Within GFN1-xTB (tight binding), In3P2As (space group #21) is found to have a bulk modulus of 62 GPa.

ScAlPAs (space group #8) was studied in DFT (PBEsol), where its bulk modulus equals 69 GPa.

KBaSb (space group #129) was studied in DFT (PBEsol), where its formation energy equals -0.69 eV/atom.

Within r2SCAN+D3(BJ)+SOC, AlCrO2Cl2 (space group #25) is found to have a magnetic moment of 0.50 μB/atom.

Within optB88-vdW, TaNbRuCu (space group P2/m) is found to have a density of states within about 0.2 eV of the Fermi level of 0.787 states/eV per atom and a mean Fermi velocity of 4.591 10⁵ m/s.

HfZr3O8 (space group #121) was studied in PET-MAD-S 1.6+D3(BJ) (machine-learned potential), where its volume equals 11.1 Å³/atom.

BaLu2O4 (space group #227) was studied in HSE06 hybrid DFT, where its lowest optical phonon at the zone centre (negative if imaginary) equals 86.57 cm⁻¹.

Within r2SCAN meta-GGA, K2CaPbO4 (space group P2/m) is found to have a volume of 15.7 Å³/atom.